Computed values

K4SeS2 (R-3m) by evGW0 -> calculated band gap 3.82 eV
RbAlSiS<sub>4</sub> (I-4, #82) by QSGW -> calculated band gap 6.71 eV
NaFe2F6 (C2) by r2SCAN+U -> calculated band gap 1.01 eV
Sr<sub>3</sub>BiO<sub>3</sub>Br<sub>3</sub> (Cm, #8) by HSEsol -> calculated band gap 4.91 eV
Be3As2 (P42/nmc) by r2SCAN -> calculated band gap 1.00 eV
Si<sub>2</sub>O<sub>3</sub>(SO<sub>4</sub>) (C2, #5) by r2SCAN0 -> calculated band gap 8.61 eV
LuHfNbO<sub>6</sub> (P-1, #2) by r2SCAN -> calculated band gap 3.75 eV
RbHgRhCl<sub>6</sub> (Imma, #74) by HSE06 -> calculated band gap 1.98 eV
TeSe2 (P2/m) by r2SCAN+D4 -> calculated band gap 0.65 eV
VW<sub>2</sub>RuP<sub>4</sub> (Pc, #7), ISPIN = 1 by r2SCAN -> calculated band gap 0.00 eV
MnVMoO<sub>6</sub> (P1, #1) by r2SCAN -> calculated band gap 0.54 eV
Ba2SbI (Fm-3m) by HSEsol -> calculated band gap 1.29 eV
Ag<sub>2</sub>MnF<sub>6</sub> (P4<sub>2</sub>/mnm, #136) by r2SCAN+U -> calculated band gap 1.32 eV
Be2HBO3F2 (P1) by HSE06 -> calculated band gap 8.00 eV
RbBF4 (I-4) by HSE06 -> calculated band gap 9.85 eV
Cs<sub>2</sub>NaTlBr<sub>6</sub> (Fm-3m, #225) by r2SCAN -> calculated band gap 1.27 eV
TlAsTe<sub>2</sub> (P-3m1, #164) by r2SCAN+rVV10 -> calculated band gap 0.00 eV [observed: TlAsTe2 (amorphous): optical gap = 0.62 eV (300 K)]
Cs3PtI (P-6m2) by HSE06 -> calculated band gap 2.75 eV
ordered Mg<sub>0.8</sub>Cd<sub>0.2</sub>Te (I-4, #82) by DD-r2SCANH with spin-orbit coupling -> calculated band gap 3.41 eV
RbAg4Cl5 (I-4) by HSE06 -> calculated band gap 3.17 eV
Rb2LiAlF6 (R-3m) by r2SCAN0 -> calculated band gap 11.30 eV
LiSiBO<sub>4</sub> (I-4, #82) by DD-r2SCANH -> calculated band gap 11.02 eV
Rb<sub>2</sub>MgSiS<sub>4</sub> (I-42m, #121) by HSE06 -> calculated band gap 4.82 eV
Na<sub>2</sub>Fe<sub>2</sub>MoO<sub>5</sub> (P-1, #2) by r2SCAN+U -> calculated band gap 1.10 eV
TlRuO3 (R-3) by HSE06 -> calculated band gap 1.98 eV
PbMnO3 (Pnnm) by r2SCAN -> calculated band gap 2.05 eV
Rb<sub>2</sub>SrP<sub>4</sub>O<sub>12</sub> (I-4, #82) by r2SCAN -> calculated band gap 6.48 eV
CsLaO<sub>2</sub> (P6<sub>3</sub>/mmc, #194) by HSE06 -> calculated band gap 4.25 eV
CsLuSiS4 (P212121) by DD-RSH-CAM with spin-orbit coupling -> calculated band gap 4.95 eV
ordered Rb<sub>0.5</sub>Na<sub>0.5</sub>InTe<sub>2</sub> (R-3m, #166) by HSE06 -> calculated band gap 0.75 eV
FeBO<sub>3</sub> (Pnma, #62) by r2SCAN+U -> calculated band gap 2.52 eV
KNbSe2 (P63/mmc) by HSE06 -> calculated band gap 1.13 eV